According to MS0, Au replacing Ni (AuNi) (site 7 of 9) in Ni₉Co₃Fe₂Mn₂ [Pmm2] (11.1% Au doping) has a DOS near EF (about ±0.4 eV) of 0.464 states/eV per atom, a spin polarisation of the electronic states near the Fermi level of -28.08 %, a net spin magnetic moment per cell of 25.04 μB and a maximum local spin moment of 3.735 μB.

According to DFT-PBEsol, a neutral Ti-site vacancy (VTi) in AuPdTi₆ [Pm3̄] (supercell size: 32 atoms) has a DOS near EF (about ±0.4 eV) of 1.252 states/eV per atom.

According to vdW-DF-C09, CrSb₃Se₄S₄ [C2/m] has a DOS near EF (about ±0.4 eV) of 0.309 states/eV per atom, a spin polarisation of the electronic states near the Fermi level of -3.94 % and a maximum local spin moment of 2.324 μB.

According to DFT-r2SCAN, Hf replacing Ta (HfTa) in MoW₂Ta [P4/mmm] (1 out of 8) has a DOS near EF (about ±0.4 eV) of 0.418 states/eV per atom.

At the r2SCAN+SOC level, Ir₃TiLa₂Si₄ [C222] shows a DOS near EF (about ±0.4 eV) of 0.593 states/eV per atom.

According to DFT-HSE06, LuScPd2 [Immm] has a DOS near EF (about ±0.4 eV) of 0.492 states/eV per atom.

At the DFT-r2SCAN level, Nb replacing W (NbW) in W₂Ta₃ [I4/mmm] (1 out of 10) shows a DOS near EF (about ±0.4 eV) of 0.933 states/eV per atom.

At the DFT-HSE06 level, As substituting for P (site 3 of 3) in La2Pd3AgP4 [P-4m2] (12.5% As) shows a DOS near EF (about ±0.4 eV) of 0.243 states/eV per atom.

According to HSE03, a neutral Mg-site vacancy (VMg) (14-fold site) in Pd₄Mg₃Sb [R3̄m] (supercell size: 32 atoms) has a DOS near EF (about ±0.4 eV) of 0.273 states/eV per atom.

According to r2SCAN+SOC, IrSc₆Te₂ [P31m] has a DOS near EF (about ±0.4 eV) of 0.950 states/eV per atom.

At the r2SCAN+SOC level, Mg replacing In (MgIn) (site 3 of 5) in Ga₂In₅As₂Sb₅ [Cm] (1 out of 15) shows a DOS near EF (about ±0.4 eV) of 0.116 states/eV per atom.

According to N12, ZnTi₄N₃ [P6₃/mmc] has a DOS near EF (about ±0.4 eV) of 0.493 states/eV per atom.

At the DFT-r2SCAN level, a neutral Ge-on-Au antisite defect (GeAu) (next to 10 Au and 2 Ge) in Au₈Ge [I4/mmm] (supercell size: 27 atoms) shows a DOS near EF (about ±0.4 eV) of 0.317 states/eV per atom.

According to BEEF-vdW, RuNi3Al4 [P4/mmm] has a DOS near EF (about ±0.4 eV) of 0.438 states/eV per atom.

At the MS-PBEl level, NiCaN [P4₂/mmc] shows a DOS near EF (about ±0.4 eV) of 0.469 states/eV per atom.

At the DFT-PBEsol level, GaPtMo₆ [Pm3̄] shows a DOS near EF (about ±0.4 eV) of 0.680 states/eV per atom.

At the DFT-HSE06 level, P replacing N (PN) in Hf₂CN [I4₁/amd] (1 out of 8) shows a DOS near EF (about ±0.4 eV) of 0.187 states/eV per atom.

According to vdW-DF-cx, Zr₂HfN [R3̄m] has a DOS near EF (about ±0.4 eV) of 0.977 states/eV per atom.

At the PBEsol+SOC level, L12 PtFe₃ shows a DOS near EF (about ±0.4 eV) of 1.241 states/eV per atom, a maximum local spin moment of 2.558 μB and a largest magnitude of the atomic orbital moment μL of 0.079 μB. In the lab, it shows an ordered moment of 2.7 μB (Cu3Au type, for Fe, 4.2 K, atomically ordered).

At the DFT-r2SCAN level, Ca replacing Nb (CaNb) in Cr3Si-type Nb₃Si (1 out of 24) shows a DOS near EF (about ±0.4 eV) of 0.915 states/eV per atom.

At the DFT-PBEsol level, Hf substituting for Y (next to 2 C and 1 N) in Y8C3N [R-3m] (3.12% Hf) shows a DOS near EF (about ±0.4 eV) of 0.817 states/eV per atom.

According to DFT-HSE06, Nb substituting for Cu in L12 AuCu3 [Pm-3m] (1 in 24) has a DOS near EF (about ±0.4 eV) of 0.309 states/eV per atom.

At the SOGGA level, IrCoGeSi₃ [Cm] shows a DOS near EF (about ±0.4 eV) of 0.361 states/eV per atom.

According to DFT-PBEsol, Mn4Co8Al2SnSi [C2/m] has a DOS near EF (about ±0.4 eV) of 0.494 states/eV per atom, a spin polarisation of the electronic states near the Fermi level of 67.44 %, a G_Hill of 108.5 GPa, a Hill-averaged Young's modulus of 278.7 GPa, a max. Γ phonon freq. (computed cell) of 362.5 1/cm and a maximum local spin moment of 2.883 μB.